RaFeAsO (P4/nmm) | r2SCAN | first-neighbor distance r(Fe–As) 2.44 Å | first-neighbor distance r(Ra–O) 2.56 Å
K2NpSnBr8 (P2/m) | r²SCAN+rVV10 | first-neighbor distance r(Np–Br) 2.75 Å | first-neighbor distance r(Sn–Br) 2.84 Å | first-neighbor distance r(K–Br) 3.13 Å
Sr2CaZn (P4mm) | r2SCAN | first-neighbor distance r(Sr–Sr) 3.91 Å
Ca5P3 (I4/mcm, No. 140) | r²SCAN+rVV10 | first-neighbor distance r(Ca–P) 2.76 Å
NpNBr (P4/nmm) | r²SCAN+rVV10 | first-neighbor distance r(Np–N) 2.25 Å | first-neighbor distance r(Np–Br) 3.20 Å
Y3GaN (Cmcm, No. 63) | r2SCAN | first-neighbor distance r(Y–N) 2.44 Å | first-neighbor distance r(Y–Ga) 3.01 Å
Ca8AgZn2 (C2/m) | r2SCAN | first-neighbor distance r(Ca–Zn) 3.05 Å | first-neighbor distance r(Ca–Ag) 3.22 Å
Rb8I3Cl4 (C2/m, No. 12) | r²SCAN+rVV10 | first-neighbor distance r(Rb–Cl) 3.32 Å | first-neighbor distance r(Rb–I) 3.47 Å
V3O7 (trivanadium heptoxide) (P2_1, No. 4) | r²SCAN+U | first-neighbor distance r(V–O) 1.67 Å
Sc4CN (C2/m) | r2SCAN | first-neighbor distance r(Sc–N) 2.25 Å | first-neighbor distance r(Sc–C) 2.26 Å
Na2Ca3BiO6 (C2/m, No. 12) | r2SCAN | first-neighbor distance r(Bi–O) 2.29 Å | first-neighbor distance r(Ca–O) 2.32 Å | first-neighbor distance r(Na–O) 2.45 Å
YFeCoGe2 (I-4m2, No. 119) | r2SCAN | first-neighbor distance r(Co–Ge) 2.38 Å | first-neighbor distance r(Fe–Ge) 2.38 Å | first-neighbor distance r(Y–Ge) 3.09 Å